Simulation summary

When MgNb2Ru5B2 (P4/mbm) is calculated with r2SCAN, the unscreened Drude plasma energy is 3.75 eV, the minimum unscreened ħω_p over polarizations is 2.62 eV, the energy of the lowest plasmon mode is 23.52 eV, the absorptance averaged over the solar spectrum in the opaque limit is 44 %, the light transmittance τv of a 10 nm layer is 14 % and the hyperbolic window width is 0.00 eV.

When cubic CPa (Fm3̄m, cubic) is calculated with r2SCAN, the unscreened Drude plasma energy is 5.61 eV, the energy of the lowest plasmon mode is 5.39 eV, the interband absorption onset energy is 0.91 eV, the absorptance averaged over the solar spectrum in the opaque limit is 51 %, the light transmittance τv of a 10 nm layer is 41 % and the mean imaginary part of the interband dielectric function from 800 to 2500 nm is 7.0.

When rhombohedral Fe₃Ni₂ (R3̄m, rhombohedral) is calculated with r2SCAN, the unscreened Drude plasma energy is 6.75 eV, the minimum unscreened ħω_p over polarizations is 6.11 eV, the energy of the lowest plasmon mode is 11.51 eV, the Q_LSP (−ε′/ε″) at 633 nm is 0.31, the absorptance averaged over the solar spectrum in the opaque limit is 34 % and the light transmittance τv of a 10 nm layer is 23 %.

We ran r2SCAN on orthorhombic Ag₅PtSr₆ (Cmmm, orthorhombic) and found that its unscreened Drude plasma energy is 4.84 eV, its minimum unscreened ħω_p over polarizations is 4.71 eV, its energy of the lowest plasmon mode is 7.53 eV, its Q_LSP (−ε′/ε″) at 633 nm is 0.02, its absorptance averaged over the solar spectrum in the opaque limit is 41 % and its light transmittance τv of a 10 nm layer is 38 %.

When La2Pt4Zn3Ga (P-4m2) is calculated with r2SCAN, the unscreened Drude plasma energy is 4.22 eV, the minimum unscreened ħω_p over polarizations is 3.36 eV, the energy of the lowest plasmon mode is 12.06 eV, the Q_LSP (−ε′/ε″) at 633 nm is 0.49, the absorptance averaged over the solar spectrum in the opaque limit is 37 % and the light transmittance τv of a 10 nm layer is 36 %.

When orthorhombic CrRh (Cmmm, orthorhombic) is calculated with r2SCAN, the unscreened Drude plasma energy is 4.27 eV, the minimum unscreened ħω_p over polarizations is 3.09 eV, the energy of the lowest plasmon mode is 10.77 eV, the absorptance averaged over the solar spectrum in the opaque limit is 36 %, the light transmittance τv of a 10 nm layer is 15 % and the hyperbolic window width is 0.00 eV.

When tetragonal AlCu₂Y₂ (P4/mbm, tetragonal) is calculated with r2SCAN, the unscreened Drude plasma energy is 4.12 eV, the minimum unscreened ħω_p over polarizations is 3.68 eV, the energy of the lowest plasmon mode is 13.39 eV, the Q_LSP (−ε′/ε″) at 633 nm is 0.31, the absorptance averaged over the solar spectrum in the opaque limit is 39 % and the light transmittance τv of a 10 nm layer is 31 %.

When monoclinic AlMgZn₁₁ (C2/m, monoclinic) is calculated with r2SCAN, the unscreened Drude plasma energy is 6.53 eV, the minimum unscreened ħω_p over polarizations is 6.11 eV, the energy of the lowest plasmon mode is 12.23 eV, the Q_LSP (−ε′/ε″) at 633 nm is 1.1, the absorptance averaged over the solar spectrum in the opaque limit is 18 % and the light transmittance τv of a 10 nm layer is 10 %.

When hexagonal Ga₃GePd₂Y₃ (P6̄2m, hexagonal) is calculated with r2SCAN, the unscreened Drude plasma energy is 3.32 eV, the minimum unscreened ħω_p over polarizations is 2.85 eV, the energy of the lowest plasmon mode is 13.81 eV, the Q_LSP (−ε′/ε″) at 633 nm is 0.19, the absorptance averaged over the solar spectrum in the opaque limit is 41 % and the light transmittance τv of a 10 nm layer is 23 %.

When monoclinic Cu₅Pt₃ (C2/m, monoclinic) is calculated with r2SCAN, the unscreened Drude plasma energy is 5.87 eV, the Q_LSP (−ε′/ε″) at 633 nm is 0.49, the absorptance averaged over the solar spectrum in the opaque limit is 32 %, the light transmittance τv of a 10 nm layer is 25 %, the hyperbolic window width is 0.00 eV and the mean imaginary part of the interband dielectric function from 800 to 2500 nm is 33.

When hexagonal Al₂Pt₃Ti₃ (P6₃/mcm, hexagonal) is calculated with r2SCAN, the unscreened Drude plasma energy is 2.71 eV, the energy of the lowest plasmon mode is 16.62 eV, the Q_LSP (−ε′/ε″) at 633 nm is 0.05, the absorptance averaged over the solar spectrum in the opaque limit is 41 %, the light transmittance τv of a 10 nm layer is 20 % and the hyperbolic window width is 0.00 eV.

We ran r2SCAN on tetragonal GaLa₂Pd₅ (I4mm, tetragonal) and found that its unscreened Drude plasma energy is 2.83 eV, its minimum unscreened ħω_p over polarizations is 2.37 eV, its energy of the lowest plasmon mode is 11.51 eV, its Q_LSP (−ε′/ε″) at 633 nm is 0.05, its absorptance averaged over the solar spectrum in the opaque limit is 46 % and its light transmittance τv of a 10 nm layer is 33 %.